[r2SCAN+rVV10] Pmmn Cu3Ge(100) on R-3c InF3(0001): minimum interfacial distance = 1.99 angstrom, interfacial dipole = -1.03 eV
[r2SCAN with HSE06 band edges] BaCa on amorphous SiO2 (remark: a learned potential made the glass; doubtful): Schottky barrier height for holes = 6.40 eV
[r2SCAN+rVV10] ScSi(001)/CaO(100) stack, lattice match 2 (remark: this method failed a lab check: work of separation): work of separation per unit area = 0.814 J/m²
[r²SCAN] tantalum nitride (TaN) in P-62m: modulus of rigidity = 199 GPa, Young's modulus E = 497 GPa [experimental value: Young's modulus 575.65 GPa (ε, 293 K)]
[r2SCAN+rVV10] Au(111)/cubic CsPbBr3(110) stack, lattice match 3 (remark: this method failed a lab check: work of separation): work of separation per unit area = 0.484 J/m²
[r2SCAN+rVV10] TiN(100)/CaCl2(100) stack: minimum interfacial distance = 2.72 angstrom, interfacial dipole = -0.467 eV
[r2SCAN+rVV10 with HSE06 band edges] PbTe(100) with a MgCl2(0001) overlayer: VBO (film − the substrate) = -4.37 eV, CBO (film − the substrate) = 2.25 eV
[r2SCAN+rVV10] Sc(0001)/YF3(010) (β-YF3 structure): film–substrate separation = 1.14 angstrom
[r2SCAN+rVV10 with HSE06 band edges] Im-3m Fe(110) on P42/mnm MgF2(101), fit 2 (remark: this method failed a lab check: a barrier's change between two metals on one substrate): Schottky barrier height for electrons = 3.14 eV, Schottky barrier height for holes = 6.49 eV
[r2SCAN+rVV10] BaSe(100)/monoclinic HfO2(11-1) stack: work of separation per unit area = 0.639 J/m², minimum interfacial distance = 2.62 angstrom, interfacial dipole = -0.796 eV
[r2SCAN+rVV10] Fm-3m NaCl(100) on Fm-3m PbSe(100): work of separation per unit area = 0.265 J/m², minimum interfacial distance = 3.21 angstrom, interfacial dipole = -0.260 eV
[r²SCAN] FeB-type zirconium monosilicide: density = 5.61 g cm⁻³, energy relative to competing phases = -102 meV/atom, cohesive energy per atom = 6.16 eV per atom, DOS at EF = 0.22 per eV per atom [experimental value: density 5.65 g/cm³ (FeB type, x-ray)]